## rhombohedral ScInO3 in R-3
r²SCAN results
magnetic moment: 0.00 μB/atom

## trigonal LiTi2S4 in P-3m1
r²SCAN results
magnetic moment: 0.00 μB/atom

## cubic Os2MnSb in Fm-3m
r²SCAN results
magnetic moment: 0.00 μB/atom

## hexagonal Zr5BeSb3 in P6_3/mcm
r²SCAN results
magnetic moment: 0.00 μB/atom

## monoclinic Mn2Mo3O11 in C2
r2SCAN+U results
magnetic moment: 0.00 μB/atom

## hexagonal GdPtAs in P6_3/mmc
r²SCAN results
magnetic moment: 2.36 μB/atom

## orthorhombic LiCaH3 in Pnma
r²SCAN results
magnetic moment: 0.00 μB/atom

## GaSBr in P42
GGA-PBE results
magnetic moment: 0.00 μB/atom

## MnP-type MoAs in Pnma
r²SCAN results
magnetic moment: 0.00 μB/atom

## NbPdP8 in P-1
r²SCAN results
magnetic moment: 0.00 μB/atom

## monoclinic CrTiCl3F3 in C2/c
r2SCAN+U results
magnetic moment: 0.50 μB/atom

## rhombohedral SrTiF6 in R3
PBE0 results
magnetic moment: 0.00 μB/atom

## cubic Nb3Al2C in P4_132
r2SCAN+rVV10 results
magnetic moment: 0.00 μB/atom

## tetragonal ThFeSi in I4_1md
r²SCAN results
magnetic moment: 0.00 μB/atom

## NiVF8 in Pc
r2SCAN+U results
remark: the magnetic order is undecided
magnetic moment: 0.10 μB/atom

## cubic LuIrZnGe in F-43m
r²SCAN results
magnetic moment: 0.00 μB/atom